sulvanite-type Cu3TaS4 in P-43m, holes / HSE06 + SOC / Seebeck coefficient at 900 K (doping 1e+18 per cm³) 745 μV/K / Seebeck coefficient at 900 K (doping 1e+19 per cm³) 547 μV/K / Seebeck coefficient at 900 K (doping 1e+20 per cm³) 350 μV/K / Seebeck coefficient at 900 K (doping 1e+21 per cm³) 165 μV/K
Ba6SrZr(BO3)6 in R-3, holes / HSE06 + SOC (remark: The holes are so heavy that they may hop rather than move in bands, which the calculation assumes) / Seebeck coefficient at 900 K (doping 1e+18 per cm³) 824 μV/K / Seebeck coefficient at 900 K (doping 1e+19 per cm³) 626 μV/K / Seebeck coefficient at 900 K (doping 1e+20 per cm³) 428 μV/K / Seebeck coefficient at 900 K (doping 1e+21 per cm³) 229 μV/K
CuHgInTe3 (copper mercury indium telluride) in No. 8, negative charge carriers (e⁻) / r2SCAN + SOC (remark: The undoped crystal's own electrons and holes change the coefficient by 10 μV/K or more up to 10¹⁸ per cm³ at 300 K, up to 10¹⁸ at 600 K and up to 10¹⁹ at 900 K, and the second set's often at heavier doping and lower temperature too. Those values hang on the gap, and on giving electrons and holes the same relaxation time. r2SCAN usually makes a gap too narrow. HSE06 gives these bands a gap of 0.34 eV) / Seebeck coefficient at 900 K (doping 1e+18 per cm³) -82 μV/K / Seebeck coefficient at 900 K (doping 1e+19 per cm³) -124 μV/K / Seebeck coefficient at 900 K (doping 1e+20 per cm³) -150 μV/K
Er2NiAs2 (erbium nickel arsenide) in No. 194, p-type carriers / HSE / Seebeck coefficient at 900 K (doping 1e+18 per cm³) -26 μV/K / Seebeck coefficient at 900 K (doping 1e+19 per cm³) -26 μV/K / Seebeck coefficient at 900 K (doping 1e+20 per cm³) -24 μV/K / Seebeck coefficient at 900 K (doping 1e+21 per cm³) -1 μV/K